Computed values

Formula; System; Theory; Remark; Result
an extra V atom in amorphous Ru50Ti50; relaxed from the largest voids, mean over sites; r²SCAN; "not checked against measurements; a learned potential made the glass"; solution energy with bulk vanadium as the reference state 0.22 eV
complex of one indium vacancy and 2 additional hydrogen atoms near the boundary between an amorphous Al₂O₃ film and bixbyite-phase In₂O₃(001); in the bixbyite In₂O₃ region, d = 3.7 Å from interface 1; HSE; one site in one model; "net spin magnetic moment in charge state 0 1 μ_B; largest atomic Hirshfeld spin population, on O, charge state 0 0.87 μ_B"
free-standing wz-GaN(0001) (bulk space group P6_3mc, thickness of 7 cation layers); 2×2 cell of 35 Å², terminated by 3 OH⁻ (positive face) and 3 H⁺ (negative face), with 1 Ga replaced by Y in the surface cation layer at the positive face; one-shot HSE06 on r2SCAN+rVV10 orbitals and geometries; the same calculation in r2SCAN+rVV10 missed its lab check; yttrium segregation energy with respect to the slab center (negative values favor segregation) -3.664 eV per Y
amorphous InZnO_x (In/Zn = 2/1); "In atom (with a share of the trapped electrons; neighbours O at 2.06, 2.14, 2.21 and 2.24 Å; nearest metal Zn at 2.73 Å; 5.04 Å from the defect) at interstitial H (charge -1; as a hydroxyl; nearest metals Zn at 2.3 Å, Zn at 2.4 Å, Zn at 2.7 Å, In at 2.7 Å and In at 3.0 Å)"; r²SCAN; "such values missed their lab check, which had only other elements; a learned potential made the glass; it may ionize in a larger cell; metals trap two of the electrons, and in HSE06 such forms are almost never as stable as charge +1"; "C_Q (e²qQ/h) of ¹¹⁵In 128 MHz; asymmetry parameter of the nuclear quadrupole interaction 0.66"
hydroxylated monoclinic-phase HfO₂(001) at 7.6 bridging OH per nm²; "reaction O-H* + (O)2Zr(C5H5)(NMe2)* → (O)3Zr(C5H5)* + HNMe2 (later ligand exchange; following O-H* + ZrCp(NMe2)3 → O-Zr(C5H5)(NMe2)2* + HNMe2 and then O-H* + O-Zr(C5H5)(NMe2)2* → (O)2Zr(C5H5)(NMe2)* + HNMe2; the grafted Zr is bonded to three O of the surface), slab area 1.06 nm² per cell"; transition-state theory on RPBE//r2SCAN+rVV10; "r2SCAN+rVV10 missed its lab check on barriers; a higher saddle may lie on the way"; "log₁₀[k(100 °C)/s⁻¹] for the barrier-crossing step 8.2; log₁₀[k(200 °C)/s⁻¹] for the barrier-crossing step 9.3; log₁₀[k(300 °C)/s⁻¹] for the barrier-crossing step 10.0; log₁₀[k(400 °C)/s⁻¹] for the barrier-crossing step 10.6"
bare AlN(10-10); ordered monolayer of the phosphonic acid C6H7O3P (R-PO(OH)2 → RPO3H* + H*, R = phenyl, H* on a surface anion), 2.59 molecules per nm², 2 per cell; BEEF-vdW on rev-vdW-DF2 geometries; "not checked against measurements; protons moved, so the layer isn't quite the equation's product"; monolayer formation energy per molecule from the uncoated substrate and the vapor (negative values favorable) -6.34 eV
antipolar Pbca phase of HfO₂ with Y substituted on 12.5% of the cation sites and 3.12% of the O sites vacant for charge compensation; in-plane lattice fixed to the polar phase's (111) plane at 0% biaxial strain, most stable orientation of this phase, one Hf₂₈Y₄O₆₂ special quasirandom structure; LDA; not checked against measurements; energy relative to the polar o-phase (Pca2_1) film -3.7 meV per formula unit
reaction Ru(CH2CHCHCH2)(PhEt)* → Ru(PhEt)* + CH2CHCHCH2* on Ru(10-15) precovered with 11.8 H per nm²; 1.69 nm² cell, PhEt: ethylbenzene; RPBE//rev-vdW-DF2; an adsorbate's ring lies on the surface, and has nearly left its metal; barrier height from the adsorbed reactant to the transition state 0.33 eV
bare TiN(100); ordered monolayer of the alkyne C12H5F17 (R-C≡CH → RCC* + ½ H2, R = 1H,1H,2H,2H-perfluorodecyl), 3.74 molecules per nm², 2 per cell; optB88-vdW on rev-vdW-DF2 geometries; "this kind of calculation missed its lab check; such changes were mostly too negative; noisy by about 0.05 eV"; work function shift ΔΦ on coating 2.52 eV
Si(100)-(2×1), with one F on each dimer atom; etch step (*Si)2(*SiF)SiF + H2O(g) → (*Si)2SiF(OH) + *SiHF (H2O breaking the Si-Si dimer bond), 1.18 nm² cell; HSE06-D3(BJ)//r2SCAN+rVV10; not checked against measurements; reactant adsorption energy (negative if bound) -0.52 eV
polar orthorhombic Hf₀.₅Zr₀.₅O₂ (space group Pca2_1) with 9.38% of the cations replaced by Y and 9.38% by V; zero pressure, one Hf₁₃Zr₁₃Y₃V₃O₆₄ SQS; HSE06 on r2SCAN+rVV10 geometries; "not checked against measurements; the polar phase is strongly distorted"; computed band-gap energy (counting any defect levels) 3.53 eV
hydroxylated anatase TiO2(001), with 4.7 terminal OH per nm²; "C atom (bonded to 3 H and C; C-C 1.48 Å) of intact adsorbed acetylacetone (enol), coverage 0.78 per nm²"; r2SCAN on r2SCAN+rVV10 geometries; the real surface's full reconstruction is left out; "atoms-in-molecules (AIM) charge on C in the ground state 0.07 e; Bader charge on C in the core-hole state, including the charge of the hole -1.10 e; screening electrons gained by the adsorbate with the core hole (Bader count, which overstates charge transfer) 0.08"